Computed values

Ir(111) with its terrace covered by 1.0 Br per nm², etch step *IrBr2 + *Br → IrBr3(g) (the Ir is an adatom, and takes Br from the terrace), periodic surface cell, 1.02 nm² in area; r2SCAN+rVV10; zero-point-energy contribution to the activation barrier -0.01 eV
gaseous Co(CO)2(NO), name: dicarbonyl(nitrosyl)cobalt; CCSD(T)//ωB97X-D3(BJ) (remark: not checked against measurements); adiabatic IP 7.68 eV; EA (vertical) 1.32 eV; adiabatic electron affinity 1.84 eV; anion vertical detachment energy 2.33 eV